Computed values

Formula	System	Theory	Remark	Result
a-InGaZnO$_{4}$ at a low density of 5.53 g/cm³	In atom (neighbours O at 2.10, 2.11, 2.14 and 2.15 Å; H at 1.86 Å; nearest metal Zn at 3.03 Å; 1.86 Å from the defect) at interstitial H (charge -1; as H on metal; nearest metals In at 1.9 Å, In at 2.3 Å, Ga at 3.2 Å, In at 3.2 Å and In at 3.3 Å)	LAK ΔSCF on r²SCAN geometries	not checked against measurements; a learned potential made the glass; usually not the lowest form at this charge; without the cell's charged background, about 0.2 eV higher per unit of positive charge	core-level In 3d binding-energy shift (relative to its element's mean in the defect-free film) -0.72 eV
O2 Si1	PKA on the Si sublattice, α-quartz structure, PKA coordinated by 4 O, 180-atom supercell, T = 0 K, recoil directed toward a bonded neighbor ~3° off that bond axis, 3° from the direction to a bonded atom and 109° from the c axis, impact parameter 0.1 Å to the O atom 1.6 Å ahead, single trajectory at a PKA energy of 29.7 eV	PBEsol on r²SCAN geometries	not checked against measurements	energy stored in the relaxed damage 8.52 eV